{"formula": "TaN", "sg": "P-62m", "case": "B trapped at a vacancy of N, B next to 5 Ta", "xc": "r2SCAN meta-GGA", "Bader charge of B [e]": -1.39, "Bader volume of B [Å³]": 10.6}